Simulation summary

Compound  Space group  Functional  Result
Co3IrSb12  R-3  DFT (r2SCAN)  mean Bader atomic volume of cobalt 13.8 Å3; mean Bader atomic volume of iridium 22.4 Å3; mean Bader atomic volume of antimony 26.2 Å3
CuLi$_{2}$P$_{2}$O$_{7}$  C2/c  r2SCAN+U  mean Bader atomic volume of lithium 3.1 Å3; mean Bader atomic volume of copper 11.8 Å3; mean Bader atomic volume of phosphorus 2.8 Å3; mean Bader atomic volume of oxygen 17.1 Å3
MnPtAu2  P4/mmm  DFT (r2SCAN)  mean Bader atomic volume of manganese 10.6 Å3; mean Bader atomic volume of platinum 18.5 Å3; mean Bader atomic volume of gold 17.9 Å3
Mo2FeNi6  C2/m  DFT (r2SCAN)  mean Bader atomic volume of molybdenum 13.2 Å3; mean Bader atomic volume of iron 10.7 Å3; mean Bader atomic volume of nickel 11.3 Å3
PbMnO$_{4}$B  Pnma  r2SCAN+U  mean Bader atomic volume of lead 23.4 Å3; mean Bader atomic volume of manganese 7.9 Å3; mean Bader atomic volume of boron 1.7 Å3; mean Bader atomic volume of oxygen 13.6 Å3
NiCrTa  Amm2  DFT (r2SCAN)  mean Bader atomic volume of tantalum 15.4 Å3; mean Bader atomic volume of chromium 11.9 Å3; mean Bader atomic volume of nickel 12.9 Å3
Zn$_{7}$Au$_{4}$Ag  P$\bar{1}$  DFT (r2SCAN)  mean Bader atomic volume of silver 18.8 Å3; mean Bader atomic volume of gold 21.1 Å3; mean Bader atomic volume of zinc 13.1 Å3
Y2PdPt5  Pbam  DFT (r2SCAN)  mean Bader atomic volume of yttrium 12.3 Å3; mean Bader atomic volume of palladium 16.9 Å3; mean Bader atomic volume of platinum 19.2 Å3
NiCo$_{3}$La$_{2}$  R$\bar{3}$m  DFT (r2SCAN)  mean Bader atomic volume of lanthanum 19.8 Å3; mean Bader atomic volume of cobalt 15.1 Å3; mean Bader atomic volume of nickel 15.7 Å3
Zn$_{2}$La  Fd$\bar{3}$m  DFT (r2SCAN)  mean Bader atomic volume of lanthanum 23.4 Å3; mean Bader atomic volume of zinc 19.6 Å3
C15H10KNO5  P21  r2SCAN+rVV10  mean Bader atomic volume of potassium 20.7 Å3; mean Bader atomic volume of carbon 8.9 Å3; mean Bader atomic volume of oxygen 17.2 Å3; mean Bader atomic volume of nitrogen 10.9 Å3; mean Bader atomic volume of hydrogen 5.6 Å3
BiSc$_{3}$  I4/mmm  DFT (r2SCAN)  mean Bader atomic volume of scandium 18.6 Å3; mean Bader atomic volume of bismuth 40.0 Å3
Ta$_{3}$TiGe$_{2}$C$_{2}$  P3m1  DFT (r2SCAN)  mean Bader atomic volume of titanium 9.3 Å3; mean Bader atomic volume of tantalum 12.9 Å3; mean Bader atomic volume of germanium 19.8 Å3; mean Bader atomic volume of carbon 11.8 Å3
ScTbGe  I4/mmm  DFT (r2SCAN)  mean Bader atomic volume of terbium 20.4 Å3; mean Bader atomic volume of scandium 14.6 Å3; mean Bader atomic volume of germanium 33.9 Å3
ThCdBa$_{2}$S$_{5}$  Cmc2$_{1}$  r2SCAN+rVV10  mean Bader atomic volume of barium 26.3 Å3; mean Bader atomic volume of cadmium 19.3 Å3; mean Bader atomic volume of thorium 21.0 Å3; mean Bader atomic volume of sulfur 30.3 Å3
C$_{24}$H$_{28}$B$_{2}$N$_{16}$O$_{2}$Sr  P$\bar{1}$  r2SCAN+rVV10  mean Bader atomic volume of strontium 18.4 Å3; mean Bader atomic volume of boron 1.4 Å3; mean Bader atomic volume of carbon 10.3 Å3; mean Bader atomic volume of oxygen 21.1 Å3; mean Bader atomic volume of nitrogen 14.4 Å3; mean Bader atomic volume of hydrogen 5.8 Å3
AuKP$_{2}$  C2/c  DFT (r2SCAN)  mean Bader atomic volume of potassium 20.1 Å3; mean Bader atomic volume of gold 28.9 Å3; mean Bader atomic volume of phosphorus 23.9 Å3
Ca4PCl5  C2/m  r2SCAN+rVV10  mean Bader atomic volume of calcium 13.6 Å3; mean Bader atomic volume of phosphorus 36.4 Å3; mean Bader atomic volume of chlorine 34.6 Å3
Co$_{3}$Fe$_{5}$  Pmmm  DFT (r2SCAN)  mean Bader atomic volume of iron 11.1 Å3; mean Bader atomic volume of cobalt 11.9 Å3
Ni$_{11}$Y$_{3}$Ge$_{4}$  P6$_{3}$/mmc  DFT (r2SCAN)  mean Bader atomic volume of yttrium 13.8 Å3; mean Bader atomic volume of nickel 13.2 Å3; mean Bader atomic volume of germanium 16.1 Å3
AlFe  P4/mmm  DFT (r2SCAN)  mean Bader atomic volume of iron 17.5 Å3; mean Bader atomic volume of aluminum 7.8 Å3
V4O7F5  P1  r2SCAN+U  mean Bader atomic volume of vanadium 6.6 Å3; mean Bader atomic volume of oxygen 14.4 Å3; mean Bader atomic volume of fluorine 13.5 Å3
Tl$_{3}$CsTe$_{2}$  Immm  r2SCAN+rVV10  mean Bader atomic volume of cesium 38.9 Å3; mean Bader atomic volume of thallium 34.7 Å3; mean Bader atomic volume of tellurium 46.2 Å3
Al$_{3}$Pd$_{4}$La$_{2}$Si  P$\bar{4}$m2  DFT (r2SCAN)  mean Bader atomic volume of lanthanum 21.8 Å3; mean Bader atomic volume of palladium 26.0 Å3; mean Bader atomic volume of aluminum 9.7 Å3; mean Bader atomic volume of silicon 17.1 Å3
PbCaTeO$_{6}$  P312  DFT (r2SCAN)  mean Bader atomic volume of calcium 12.7 Å3; mean Bader atomic volume of lead 14.1 Å3; mean Bader atomic volume of tellurium 8.6 Å3; mean Bader atomic volume of oxygen 15.2 Å3
PtCo$_{3}$La$_{2}$As$_{4}$  P$\bar{4}$m2  DFT (r2SCAN)  mean Bader atomic volume of lanthanum 20.0 Å3; mean Bader atomic volume of cobalt 12.9 Å3; mean Bader atomic volume of platinum 21.0 Å3; mean Bader atomic volume of arsenic 18.6 Å3
TiSe$_{5}$  Cmcm  r2SCAN+rVV10  mean Bader atomic volume of titanium 9.4 Å3; mean Bader atomic volume of selenium 27.1 Å3
Sb$_{2}$S$_{3}$O$_{12}$  R$\bar{3}$  DFT (r2SCAN)  mean Bader atomic volume of antimony 18.6 Å3; mean Bader atomic volume of sulfur 3.6 Å3; mean Bader atomic volume of oxygen 16.2 Å3
In$_{2}$Pt$_{3}$Sr  P6/mmm  DFT (r2SCAN)  mean Bader atomic volume of strontium 19.1 Å3; mean Bader atomic volume of platinum 24.1 Å3; mean Bader atomic volume of indium 17.1 Å3
Pd$_{9}$Fe$_{2}$Sc  P4/mmm  DFT (r2SCAN)  mean Bader atomic volume of scandium 9.8 Å3; mean Bader atomic volume of iron 10.9 Å3; mean Bader atomic volume of palladium 16.3 Å3
Ni$_{7}$SbP$_{2}$  I4/mmm  DFT (r2SCAN)  mean Bader atomic volume of nickel 11.0 Å3; mean Bader atomic volume of antimony 16.7 Å3; mean Bader atomic volume of phosphorus 13.1 Å3
La2NTeF  #119  DFT (r2SCAN)  mean Bader atomic volume of lanthanum 21.0 Å3; mean Bader atomic volume of nitrogen 17.0 Å3; mean Bader atomic volume of tellurium 43.7 Å3; mean Bader atomic volume of fluorine 11.6 Å3